| compound | symmetry | system | method | remark | lowest resonant phonon-scattering frequency (sharp or broad, from the scattering phase shifts) [THz] |
|---|---|---|---|---|---|
| rutile SnO2 | P42/mnm, no. 136 | sulfur-for-oxygen substitution, zero net charge | r2SCAN + T-matrix | not checked against measurements | 2.9 |
| beta-SiC | - | tungsten-for-carbon substitution, q = +4, off-site relaxation to a geometry resembling W_i + neighboring vacancy | HSE06 (partly with r2SCAN force constants) + T-matrix | not checked against measurements; the defect's scattering is probably a little low; a charged defect's resonance can depend on the cell's size | 2.7 |